Computed values

When C₂₈H₁₂F₄N₄O₂S₂ (space group #2) (at 4 GPa) is calculated with SCAN0, the computed electronic band gap is 1.53 eV.
When Nb₄W₂PtCu (space group #166) is calculated with SevenNet-0 (machine-learned potential), the frequency of the lowest Γ-point optical mode (negative values denote imaginary frequencies) is 45.35 cm^-1.